Crystal	Space group	System	Theory	Work function [eV]
orthorhombic Hf6CN5 (010)	Cmmm	film 20.4 angstroms in thickness	TASK	1.06
orthorhombic ZrZn2Ge2 (001)	Cmcm	film 7.6 angstroms in thickness	r²SCAN+SOC	4.64
tetragonal Au2V3 (110)	I4/mmm	film 8.6 angstroms in thickness	HSE06 hybrid DFT	4.59
tetragonal PdCo3Fe4 (100)	I4/mmm	film 7.7 angstroms in thickness	r2SCAN meta-GGA	4.82
AuBi	-	(001) film, about 12 Å thick, with Cu for the outermost Au	r2SCAN meta-GGA	4.23
tetragonal GaInZn2Sr (100)	I4mm	film 8.8 angstroms in thickness	r²SCAN+SOC	3.57
cubic SnCuSb (110)	F-43m	film 6.9 angstroms in thickness	HSE06 hybrid DFT	4.42
Co2Ag2Cu	-	(001) film, about 11 Å thick (on the ordered crystal's own axes), with Ni for the outermost Ag	r2SCAN meta-GGA	4.62
WMo4Ge10	Fmmm	(010) surface, 8.2 Å film	r2SCAN meta-GGA	4.50
tetragonal Ag2SrSbAs (100)	P4/nmm	film 4.6 angstroms in thickness	HSE06 hybrid DFT	4.38
tetragonal ordered Ba0.5Sr0.25Ca0.25 (110)	P4mm	film 16.9 angstroms in thickness	HISS+SOC	2.60
trigonal PtCo2Fe3 (10-10)	P-3m1	film 14.0 angstroms in thickness	HSE06 hybrid DFT	4.12
tetragonal PdNb2Zr2 (101)	I4/mmm	film 13.1 angstroms in thickness	r2SCAN meta-GGA	3.20
monoclinic Ga2Pt4Ca3 (001)	C2/m	film 16.9 angstroms in thickness	HSE06 hybrid DFT	2.90
tetragonal AlAu (001)	P4/nmm	film 10.5 angstroms in thickness	HSE06 hybrid DFT	4.13
monoclinic Ag2Pd3Pt (100)	P21/m	film 7.9 angstroms in thickness	HSE06 hybrid DFT	5.10